Simulation summary

Ba2Mg4Sn3Ge (P-4m2), neutral Sn vacancy (5-fold site), 30-atom cell, from the pure elements | PBEsol | formation energy E_f: 1.88 eV